First-principles data

1. tetragonal V54C [P4/mmm], non-spin-polarized: r²SCAN density 6.34 g/cm³, cohesive energy 4.74 eV/atom, states at Fermi level 1.535 per eV per atom
2. tetragonal V2Sb [I4/mmm]: PBEsol density 7.37 g/cm³, energy above competing phases 99 meV/atom, states at Fermi level 0.55 per eV per atom
3. trigonal Hf4Sn2CN [P-3m1]: r²SCAN density 11.97 g/cm³, energy above competing phases 34 meV/atom, cohesive energy 6.51 eV/atom, states at Fermi level 0.32 per eV per atom
4. monoclinic Bi3InS6 [P2_1/m]: r2SCAN+rVV10 density 6.12 g/cm³, energy above competing phases 21 meV/atom, cohesive energy 3.39 eV/atom
5. tetragonal Sr2ZnMoO6 [I4/m]: r²SCAN density 5.79 g/cm³, energy above competing phases 3 meV/atom, cohesive energy 5.37 eV/atom
6. monoclinic Ta3WMoAs4 [Cm]: r²SCAN density 11.61 g/cm³, energy above competing phases 43 meV/atom, cohesive energy 5.89 eV/atom, states at Fermi level 0.46 per eV per atom
7. orthorhombic Y2Zn5Si [Cmcm]: r2SCAN+rVV10 density 6.20 g/cm³, energy above competing phases -10 meV/atom, cohesive energy 3.26 eV/atom, states at Fermi level 0.36 per eV per atom
8. monoclinic P2Te2O9 [Cc]: r2SCAN+rVV10 density 4.58 g/cm³, energy above competing phases -24 meV/atom, cohesive energy 4.69 eV/atom
9. cubic Ti2TcCo [Fm-3m]: r²SCAN density 7.55 g/cm³, energy above competing phases -36 meV/atom, cohesive energy 5.59 eV/atom, states at Fermi level 0.31 per eV per atom
10. Pd15ReSe32 [P-1]: r²SCAN density 7.19 g/cm³, energy above competing phases 57 meV/atom, cohesive energy 3.40 eV/atom, states at Fermi level 0.18 per eV per atom
11. Ta [P63/mmc], no spin: r²SCAN density 16.19 g/cm³, cohesive energy 7.87 eV/atom, states at Fermi level 0.445 per eV per atom [measured: Ta (cubic, Im-3m): density = 16.6 g/cm³; Ta (phase not stated): cohesive energy = 782.5 kJ/mol (298 K, enthalpy of sublimation at 25 C)]
12. orthorhombic Sc2Mo4Al3C3 [Cmcm]: r²SCAN density 5.77 g/cm³, energy above competing phases -14 meV/atom, cohesive energy 5.81 eV/atom, states at Fermi level 0.56 per eV per atom